PBEsol ΔSCF on r2SCAN+rVV10 geometries gives a surface Hf atom (bonded to 5 O, and to F of the adsorbate; 0.9 Å below the adsorbate-free surface's top heavy atom; Hf-O 2.01 to 2.19 Å, Hf-adsorbate F 2.12 Å) beside reacted hexafluorobutadiene (split into C4F4 (on Hf and O) and 2 × F (on Hf)) on bare monoclinic-phase HfO₂ (001) substrate (surface coverage 0.95 nm⁻²) (remark: its lab check passed, but had no case like this; the surface is metastable, as it has a lower form; other products may be lower; less sure for a transition metal in a compound) a Hf 4f7/2 core-level shift with respect to the substrate line of -0.28 eV.